Simulation summary

crystal; symmetry; theory; result
NASICON-type AgZr₂(PO₄)₃; -; r²SCAN; "valence-band hole effective mass within the ab plane 6.8 m_0; hole mass parallel to the c-axis 2.8 m_0"
orthorhombic Sr₃PbH₂; Cmcm; r2SCAN+rVV10; "hole effective mass along the a axis 0.29 m_0; hole effective mass along b 1.5 m_0; hole mass parallel to the c-axis 3.8 m_0"
monoclinic Lu₂Ti₂O₇; P2₁; r²SCAN; "hole effective mass at 19° from the normal to the ab plane 2.3 m_0; hole effective mass along b 5.9 m_0; valence-band hole effective mass at an angle of 19° to a 16 m_0"
monoclinic C₁₀H₁₈F₆N₄Si; P2₁/c; r2SCAN+rVV10; "hole effective mass along the a axis 1.8 m_0; hole effective mass along b 11 m_0; hole effective mass perpendicular to the ab plane 13 m_0"
monoclinic BiWSbO₆; C2; r²SCAN; "hole effective mass at 5° from the normal to the ab plane 1.5 m_0; valence-band hole effective mass at an angle of 5° to a 3.8 m_0; hole effective mass along b 4.6 m_0"
monoclinic KMgMnCl₆; C2/c; r2SCAN+U+rVV10; "valence-band hole effective mass at an angle of 9° to a 3.8 m_0; hole effective mass along b 15 m_0; hole effective mass at 9° from the normal to the ab plane 25 m_0"
triclinic C₉H₇FO₂S; P-1; r2SCAN+rVV10; "m*h (18° off [10−1]) 2.9 m_0; hole mass mh at 11° off the b-axis 5.0 m_0; m*h (13° off [111]) 20 m_0"
K2PbNpSe4; P2/m; r2SCAN+rVV10; "mh* (8° from a*) 0.44 m_0; hole effective mass along b 1.3 m_0; effective mass of holes at 8° to the c-axis 2.8 m_0"
monoclinic HgAs₂S₄; C2/m; r2SCAN+rVV10; "hole effective mass along the a axis 0.65 m_0; hole effective mass along b 0.90 m_0; hole effective mass perpendicular to the ab plane 5.1 m_0"
trigonal RbNaPdF₆; P312; r²SCAN; "valence-band hole effective mass within the ab plane 18 m_0; hole mass parallel to the c-axis 31 m_0"
monoclinic C₄H₆DyFO₆; C2/m; r2SCAN+rVV10; "effective mass of holes at 17° to the c-axis 6.2 m_0; hole effective mass along b 8.3 m_0; mh* (17° from a*) 24 m_0"
trigonal Cs₃Pb₂MgBr₉; P-3m1; r2SCAN+rVV10; "valence-band hole effective mass within the ab plane 1.4 m_0; hole mass parallel to the c-axis 0.80 m_0"
C13H13NO2S; P-1; r2SCAN+rVV10; "hole effective mass at 8° from the normal to the ab plane 14 m_0; mh* (17° from a*) 44 m_0"
monoclinic AcGaS₃; C2/m; r2SCAN+rVV10; "hole effective mass along b 0.70 m_0; hole effective mass at 3° from the normal to the ab plane 1.1 m_0; valence-band hole effective mass at an angle of 3° to a 1.6 m_0"
orthorhombic Cs₂KAlP₂; Ibam; r2SCAN+rVV10; "hole mass parallel to the c-axis 0.69 m_0; hole effective mass along the a axis 0.87 m_0; hole effective mass along b 6.8 m_0"
C16H17ClN2O3; P-1; r2SCAN+rVV10; "valence-band hole effective mass at an angle of 9° to a 12 m_0; mh* (9° from b*) 15 m_0"
monoclinic FrLiF₂; C2/c; r²SCAN; "effective mass of holes at 4° to the c-axis 3.8 m_0; mh* (4° from a*) 5.3 m_0; hole effective mass along b 28 m_0"
triclinic C₅H₁₆ClN₂O₄PPd; P-1; r2SCAN+rVV10; "m*h (23° off [110]) 6.4 m_0; m*h (17° off [1−10]) 17 m_0"
rhombohedral Ba₃Mo₂O₆N₂; R-3m; r²SCAN; "valence-band hole effective mass within the ab plane 8.6 m_0; hole mass parallel to the c-axis 2.6 m_0"
monoclinic CsAcPtO₃; C2/m; r²SCAN; "hole effective mass along b 0.96 m_0; hole mass parallel to the c-axis 11 m_0"
monoclinic Li₃VCl₆; C2; r2SCAN+U; "hole effective mass along b 3.7 m_0; valence-band hole effective mass at an angle of 8° to a 3.9 m_0; hole effective mass at 8° from the normal to the ab plane 11 m_0"
monoclinic AsO₂; P2₁/m; r2SCAN+rVV10; "hole effective mass along b 0.36 m_0; effective mass of holes at 17° to the c-axis 2.3 m_0; mh* (17° from a*) 6.7 m_0"
orthorhombic CaCuF₄; Pnc2; r²SCAN; "hole mass parallel to the c-axis 2.3 m_0; hole effective mass along b 4.2 m_0"
rhombohedral Ca₂PbUO₆; R3; r²SCAN; "valence-band hole effective mass within the ab plane 4.2 m_0; hole mass parallel to the c-axis 2.0 m_0"
hexagonal Sm₃MnAlS₇; P6₃; r²SCAN; "valence-band hole effective mass within the ab plane 2.6 m_0; hole mass parallel to the c-axis 2.2 m_0"
monoclinic C₆H₁₀S₂; P2₁/c; r2SCAN+rVV10; "valence-band hole effective mass at an angle of 2° to a 0.91 m_0; hole effective mass along b 2.5 m_0; hole effective mass at 2° from the normal to the ab plane 8.5 m_0"
rhombohedral NaDySe₂; R-3m; r2SCAN+rVV10; "valence-band hole effective mass within the ab plane 0.55 m_0; hole mass parallel to the c-axis 2.6 m_0"
CaZn2As2; P-3m1; r²SCAN; "valence-band hole effective mass within the ab plane 0.28 m_0; hole mass parallel to the c-axis 0.59 m_0"
monoclinic C₁₄H₁₀Br₂Cu₂N₄; C2/c; r2SCAN+rVV10; effective mass of holes at 2° to the c-axis 10 m_0
CaSnS2; P21/c; r²SCAN; "hole effective mass along b 0.21 m_0; effective mass of holes at 20° to the c-axis 0.23 m_0; mh* (20° from a*) 0.24 m_0"
HgCdS2; P3m1; r2SCAN+rVV10; "valence-band hole effective mass within the ab plane 0.80 m_0; hole mass parallel to the c-axis 1.6 m_0"
RbPSe2S; Immm; r2SCAN+rVV10; "hole effective mass along the a axis 0.36 m_0; hole mass parallel to the c-axis 1.6 m_0; hole effective mass along b 11 m_0"